Simulation summary

Compound & System & Method & Remark & ΔEB(O 1s, initial state) with respect to the pristine-film O average [eV] & Defect-induced initial-state shift in the O 1s binding energy of the same atom [eV] \\
\hline
amorphous InGaZnO₄ quenched at 3 K/ps & O atom (bonded to 1 In and 2 Zn; to 1 In and 3 Zn without the defect; 3.57 Å from the defect) at interstitial H (charge -1; as a hydroxyl; nearest metals Ga at 2.3 Å, Zn at 2.5 Å, Zn at 2.6 Å, In at 3.0 Å and Zn at 3.1 Å) & DFT (r2SCAN) & not checked against measurements; a learned potential made the glass; it may ionize in a larger cell; metals trap two of the electrons, and in HSE06 such forms are almost never as stable as charge +1; without the cell's charged background, about 0.2 eV higher per unit of positive charge; with the core hole its sign may differ & -0.35 & 0.10 \\